With RPBE + harmonic transition-state theory on rescaled rev-vdW-DF2 geometries and vibrations, we obtain for B penetration into stepped Mo(321) (1.8 B atoms/nm², from the lowest-energy site within 2.15 Å below the surface to the lowest-energy site at a depth of 2.15–4.3 Å) (remark: not checked against measurements) a decadic logarithm of the 200 °C rate coefficient in s⁻¹ of -6.5, a decadic logarithm of the 300 °C rate coefficient in s⁻¹ of -3.0 and a decadic logarithm of the 400 °C rate coefficient in s⁻¹ of -0.6.
With HSE06-D3//r2SCAN+rVV10, we obtain for H2O adsorbed on zinc-blende ZnS(110), with one H2S for each top Zn, a third of them split into SH and H (0.82 intact molecules per nm²) (remark: not checked against measurements; the surface is metastable, as it has a lower form) a binding energy to the surface (negative if bound) of -0.50 eV.